ordered InSe<sub>0.75</sub>S<sub>0.25</sub> (Cm), isolated sheet, 2 layers thick by r2SCAN+D3(BJ) => cleavage energy 0.3 J/m²
LuScSi<sub>2</sub>O<sub>7</sub> (C2) by GGA-PBE => volume 12 Å³ per atom
WN (tungsten mononitride) (P6<sub>3</sub>/mmc), neutral V<sub>W</sub> center (site 1 of 2), supercell size: 32 atoms by r²SCAN => density of states within about 0.4 eV of the Fermi level 0.303 states/eV per atom
KRbSn<sub>2</sub>O<sub>3</sub> (R-3m) by DFT-LDA => formation energy -1.7 eV per atom
Pt2Al3 (P-3m1), neutral Al vacancy (6-fold site), 30-atom cell, Al-rich by PET-OMAD-S (machine-learned potential) => formation energy 2.3 eV
t-hafnia(100), slab thickness = 8.9 Å by GGA-PBE => computed band gap 3.2 eV; vs experiment: bulk HfO2 (phase not stated): band gap = 6.07 eV
RuNiGe<sub>2</sub> (Pmn2<sub>1</sub>) by DFT-LDA (remark: doubtful: it includes the strain energy of another functional's geometry) => formation energy -0.3 eV per atom
Ga4SnO8 (C2/m) by SevenNet-l3i5 (machine-learned potential) => bulk modulus 142 GPa
MnSiSb<sub>2</sub>(11-20) (P3m1), slab thickness = 6.0 Å by GGA-PBEsol => surface energy 0.4 J/m²
ordered NiGe<sub>0.5</sub>Si<sub>0.5</sub>(100) (P2<sub>1</sub>), slab thickness = 13.6 Å by r²SCAN => density of states within about 0.2 eV of the Fermi level 0.356 states/eV per atom
ordered Zr<sub>0.25</sub>Ti<sub>0.75</sub>N (Pm-3m), neutral V<sub>Zr</sub> center, supercell size: 32 atoms by GGA-PBEsol => density of states within about 0.4 eV of the Fermi level 0.397 states/eV per atom
marcasite iron ditelluride(001), slab thickness = 7.7 Å by GGA-PBE (remark: doubtful) => density of states within about 0.2 eV of the Fermi level 0.739 states/eV per atom
Ge3N4 (P31c), neutral N vacancy (site 3 of 4), 28-atom cell by DFT-LDA (remark: doubtful) => net spin moment of the cell 0.298 μB, largest spin moment on one atom 0.024 μB
Cs2Pb2Cl3I2Br (Pmmm) by GGA-PBEsol => mean distance from I to its 2 nearest neighbours 3.150 Å
CdSn<sub>5</sub>O<sub>6</sub> (Pmm2), neutral V<sub>Sn</sub> center (site 3 of 3), 24-atom simulation cell, with respect to the elemental phases by MACE-MPA-0 (machine-learned potential) (remark: doubtful: it includes the strain energy of another functional's geometry) => formation energy 2.3 eV
Ba<sub>2</sub>Sr<sub>2</sub>IrRhO<sub>8</sub> (Amm2) by DFT-LDA => magnetic moment 0.1 μB per atom
AlCu (P4/mmm) by GGA-PBEsol => density of states within about 0.2 eV of the Fermi level 0.329 states/eV per atom, mean Fermi velocity 9.478 10⁵ m/s
GeSb<sub>2</sub>Te<sub>4</sub> (GST124), isolated sheet by HSE06@PBE => computed widest gap near the Fermi level 0.640 eV, computed gap between filled and empty levels 0.640 eV
PdSeO<sub>3</sub> (palladium selenite) (P2<sub>1</sub>/m), isolated sheet, 1L by optB88-vdW => hole mass (harmonic mean over directions) 1.984 m_e
delta-molybdenum mononitride (P6<sub>3</sub>mc), neutral H<sub>i</sub> center, N-rich limit, 32-atom supercell by DFT-LDA (remark: doubtful: it includes the strain energy of another functional's geometry) => formation energy 1.6 eV
Li<sub>2</sub>NbBiO<sub>6</sub>(11-20) (R-3), slab thickness = 10.4 Å by GGA-PBE => electron affinity 6.1 eV
anti-NiAs-type niobium nitride, S<sub>N</sub> center, 1 in every 18 substituted by GGA-PBE => lattice constant a 3.007 Å, lattice constant c 5.622 Å, mean distance from the doped site to its 6 nearest neighbours 2.356 Å, change in volume per atom 2.707 %
Si<sub>2</sub>CGe (P3m1), neutral H<sub>i</sub> center, 36-atom simulation cell, with respect to the elemental phases by GGA-PBE => formation energy 0.4 eV
Pt3Ge2 (Cmcm) by r²SCAN => density of states within about 0.4 eV of the Fermi level 0.382 states/eV per atom